Computed values

Ga1 La1 Nb1 (P4/nmm) / r²SCAN / mean net atomic charge of La from Bader analysis: 1.21 e / mean net atomic charge of Nb from Bader analysis: 0.27 e / mean net atomic charge of Ga from Bader analysis: -1.48 e
C8H20N2NiO6 (P21/c) / r2SCAN+rVV10 / mean net atomic charge of N from Bader analysis: -1.15 e / mean net atomic charge of H from Bader analysis: 0.18 e / mean net atomic charge of Ni from Bader analysis: 1.28 e / mean net atomic charge of C from Bader analysis: 0.62 e / mean net atomic charge of O from Bader analysis: -1.24 e
Co3 Sc1 Si2 (P6/mmm) / r²SCAN / mean net atomic charge of Sc from Bader analysis: 1.67 e / mean net atomic charge of Co from Bader analysis: -0.68 e / mean net atomic charge of Si from Bader analysis: 0.18 e
Cd1 K2 O4 Zn2 (C2/m) / r²SCAN / mean net atomic charge of K from Bader analysis: 0.84 e / mean net atomic charge of Cd from Bader analysis: 1.16 e / mean net atomic charge of Zn from Bader analysis: 1.18 e / mean net atomic charge of O from Bader analysis: -1.30 e
Ca4 F10 Na1 (C2/m) / r²SCAN / mean net atomic charge of Na from Bader analysis: 0.90 e / mean net atomic charge of Ca from Bader analysis: 1.70 e / mean net atomic charge of F from Bader analysis: -0.77 e
ordered Mg0.5Cd0.5S (P4/mmm) / r²SCAN / mean net atomic charge of Mg from Bader analysis: 1.71 e / mean net atomic charge of Cd from Bader analysis: 1.02 e / mean net atomic charge of S from Bader analysis: -1.37 e
In1 Mg1 Rh1 Ti1 (P4mm) / r²SCAN / mean net atomic charge of Mg from Bader analysis: 1.54 e / mean net atomic charge of Ti from Bader analysis: 1.28 e / mean net atomic charge of Rh from Bader analysis: -1.92 e / mean net atomic charge of In from Bader analysis: -0.90 e
Cu1 F9 Na2 Rb3 (P-3m1) / r²SCAN / mean net atomic charge of Rb from Bader analysis: 0.91 e / mean net atomic charge of Na from Bader analysis: 0.90 e / mean net atomic charge of Cu from Bader analysis: 1.77 e / mean net atomic charge of F from Bader analysis: -0.70 e
Co1 Ni8 (I4/mmm) / r²SCAN / mean net atomic charge of Co from Bader analysis: 0.23 e / mean net atomic charge of Ni from Bader analysis: -0.03 e
As1 Sb1 Sr2 Zn1 (Cmc21) / r2SCAN+rVV10 / mean net atomic charge of Sr from Bader analysis: 1.42 e / mean net atomic charge of Zn from Bader analysis: 0.16 e / mean net atomic charge of Sb from Bader analysis: -1.34 e / mean net atomic charge of As from Bader analysis: -1.66 e
Ac1 Br1 O8 Tc2 (C2/m) / r²SCAN / mean net atomic charge of Ac from Bader analysis: 2.42 e / mean net atomic charge of Tc from Bader analysis: 2.64 e / mean net atomic charge of O from Bader analysis: -0.88 e / mean net atomic charge of Br from Bader analysis: -0.70 e
Br4 Hg2 Np1 (P-1) / r2SCAN+U / mean net atomic charge of Hg from Bader analysis: 0.29 e / mean net atomic charge of Np from Bader analysis: 2.00 e / mean net atomic charge of Br from Bader analysis: -0.64 e